First-principles data

vapor-phase SiF$_{2}$ insertion into a bond of Sn(CH$_{3}$)$_{4}$ producing Sn(SiF$_{2}$CH$_{3}$)(CH$_{3}$)$_{3}$ was studied in ωB97X-D3(BJ), where its Sn–C interatomic distance for the bond that reacts in the first reactant equals 2.14 Å, its Sn–C Mayer bond order in the first reactant (reacting bond) equals 1.02 and its Hirshfeld charge of Sn in the first reactant equals 0.52 e.
the first-order saddle point on the gas-phase protolysis pathway from Sn(CH$_{3}$)(OH)$_{3}$ + H$_{2}$O to Sn(OH)$_{4}$ + CH$_{4}$ (singlet PES) was studied in ωB97X-D3(BJ), where its Sn-C distance (breaking bond) equals 2.36 Å, its MBO of the breaking Sn–C bond equals 0.61, its H-O distance (breaking bond) equals 1.29 Å, its MBO of the breaking H–O bond equals 0.38, its forming Sn–O bond length equals 2.13 Å and its MBO(Sn···O) for the bond being formed equals 0.59.